cubic Ni2CuSn intermetallic (space group Fm-3m, #225) by r2SCAN meta-GGA => lattice parameter a 5.916 Å, density 9.612 g/cm^3, average nearest-neighbor distance ⟨d_NN⟩ 2.562 Å, shortest Sn nearest-neighbour distance 2.562 Å, first-shell Sn bond distance (max.) 2.562 Å; vs expt.: a = 5.934 Å (D0_3)
rhombohedral indium gallium antimonide (InGa6Sb7) (space group R3, #146) by HSEsol => conduction-band effective mass 0.03 m_0
hexagonal CuCNS (space group P6_3mc, #186), [0001], [11-20] shear strain component = +1.12% by r2SCAN meta-GGA => harmonic average of the effective mass of holes over crystal directions 0.790 m_0, E_strained − E_unstrained 0.046 meV atom⁻¹, σ_shear 0.092 GPa
orthorhombic CoGa2 intermetallic (space group Fddd, #70) by DFT (PBEsol) => mean atomic volume 14 Å³ per atom
trigonal Ni7PtSn8 intermetallic (space group P-3m1, #164), -2.25% [1-100] uniaxial strain, lateral dimensions fixed by r²SCAN+SOC => calculated band-gap energy 0.0 eV
La4O3 (space group I4/mmm) by OFR2 => heat of formation -2.5 eV per atom
monoclinic NaAuTeSe2 (space group C2/c, #15) by PET-OMat-S+D3(BJ) (machine-learned potential) (remark: without LO-TO splitting) => ω_max(Γ) 231 cm-1
tetragonal lanthanum rhodium cadmium germanide (La2RhCd4Ge2) (space group I4/mmm, #139) by DFT (PBEsol) => D(E) averaged from about 0.2 eV below to about 0.2 eV above E_F 0.533 states/eV per atom, Hill-averaged shear modulus G_H 34.68 GPa, Hill-averaged Young's modulus 89.60 GPa, single-crystal elastic constant C11 117.2 GPa, single-crystal elastic constant C12 45.86 GPa, single-crystal elastic constant C13 52.54 GPa